Simulation summary

With HSE06+D3, we obtain for monoclinic ordered Bi2Te2.25S0.75 (space group Pm) a volume of 33.3 Å³/atom.

Calculations on a Se-for-P substitution (SeP) in tetragonal SrMgPd5P2 (space group P4/mmm) (1 out of 8) with optPBE-vdW yield a substitution energy of 0.36 eV.

With HSE06, we obtain for Al substituting for Zn (site 2 of 3) in Ba2Zn4In3Sn (space group P-4m2) (1 in 16) a substitution energy of -0.07 eV.

Calculations on monoclinic Hf3VO8 (space group C2/m) with r2SCAN yield a largest spin moment on one atom of 0.883 μB.